First-principles data

* gaseous IrBr4: PBE0-D3(BJ) (remark: a ground state's spin is unsure) Ir-L bond length (L bound through Br) 2.335 Å, IAO atomic charge at the Ir center 0.80 e, QTAIM atomic charge q(Ir) at the central atom 0.80 e